formula, system, theory, shortest bond from adsorbate Ni to surface Si [Å], shortest bond from adsorbate Ni to surface Ni [Å], shortest bond from adsorbate C to surface Ni [Å], longest Ni-C bond length within the adsorbate [Å], longest C-C bond length within the adsorbate [Å]
Ni(CH2CHCH2)Cp adsorbed on Ni-terminated δ-Ni2Si(100) (axes b < a < c) precovered with 1.9 CH2CHCH2 per nm², 1.05 nm² cell, rev-vdW-DF2, 2.34, 2.56, 2.02, 2.21, 1.49